Calculated properties

Formula  Symmetry  Functional  Result
rhombohedral Cu$_{9}$S$_{5}$  -  r2SCAN  Cu 3d orbital occupancy per atom 9.8; centroid of the occupied Cu 3d PDOS (E$_{F}$ = 0) -2.44 eV; S 3p orbital occupancy per atom 5.0; centroid of the occupied S 3p PDOS (E$_{F}$ = 0) -4.81 eV
Ag$_{2}$Au$_{4}$Zn$_{5}$  #12  r2SCAN  real part of the dielectric function at 633 nm -23; ε″(633 nm) 12